First-principles data

r²SCAN gives AlIn2GaAs4 (P-42m) a calculated band gap of 0.74 eV.

HSE06@PBE gives a sheet of In2SSe2 (Cm) (1 layer) a calculated band gap of 1.64 eV.

HSE06 gives the (11-20) surface of Cd2Hg2S3Se (P3m1) (film thickness 10.7 Å) a calculated band gap of 2.08 eV.

HSE06 predicts that In6SbAs2P3 (P31m) has a calculated band gap of 0.40 eV.

As measured, bulk PbTe (rock-salt, Fm-3m) has a band gap of 0.3 eV. HSE06@PBE gives the (001) surface of altaite (PbTe) (film thickness 16.1 Å) a calculated band gap of 1.22 eV.

HSE06@PBE gives the (11-20) surface of AlBNP (P3m1) (film thickness 6.3 Å) a calculated band gap of 2.77 eV.

When bulk Bi (R-3m) is measured, the smallest direct gap is 0.01 eV (0 K, L-point gap of a semimetal, indirect band overlap). optB88-vdW predicts that the (11-20) surface of rhombohedral Bi (film thickness 11.5 Å) has a calculated band gap of 0.00 eV.

LDA predicts that ZrTi3Ge4Si4 (C222) has a calculated band gap of 0.00 eV.

r²SCAN gives the (010) surface of Ni3Te2 (P21/m) (film thickness 5.7 Å) a calculated band gap of 0.00 eV.

r²SCAN predicts that CaAg (Cmcm) has a calculated band gap of 0.00 eV.

PBE gives the (001) surface of Ta2VC3 (Immm) (film thickness 4.7 Å) a calculated band gap of 0.00 eV.

PBE predicts that a two-dimensional crystal of PbSe has a calculated band gap of 1.30 eV.

HSE06 predicts that Pb3ZrTi2O9 (Pm) has a calculated band gap of 3.34 eV.

PBE predicts that the (100) surface of Co2CSe (Pmn21) (film thickness 4.2 Å) has a calculated band gap of 0.00 eV.

HSE06@PBE gives a two-dimensional crystal of Bi5SbTe9 (Cm) (2-layer slab) a calculated band gap of 0.80 eV.

LDA predicts that a (100) surface slab of ZrO2 (≈9 Å thick, Zr → Hf substitution at the outermost Zr sites) has a calculated band gap of 3.02 eV.

When bulk GaAs (phase not stated) is measured, the band gap is 1.42 eV (crystalline material). HSE06@PBE predicts that the (10-10) surface of wurtzite GaAs (P63mc) (film thickness 10.3 Å) has a calculated band gap of 1.64 eV.

MS2 predicts that K2AgNbS4 (Fddd) has a calculated band gap of 2.40 eV.

PBE0@PBE gives a two-dimensional crystal of Sn3Ge5S4Se4 (Pm) (1-layer slab) a calculated band gap of 1.90 eV.

HSE06@PBE predicts that a (110) film of HgTe (about 12 Å thick, with Se for the outermost Te) has a calculated band gap of 0.72 eV.

r²SCAN gives the (110) surface of TaTiC2 (P4/mmm) (6.6 Å film) a calculated band gap of 0.00 eV.

HSE06 gives the (11-20) surface of Al2AsSb (R3m) (film thickness 8.5 Å) a calculated band gap of 1.54 eV.

In experiments on bulk NaF (Fm-3m), the band gap is 11.5 eV (approximate). LDA gives the (001) surface of rock-salt NaF (Fm-3m) (11.3 Å film) a calculated band gap of 6.00 eV.

r²SCAN predicts that the (110) surface of LiRuIn2 (Fm-3m) (film thickness 11.4 Å) has a calculated band gap of 0.00 eV.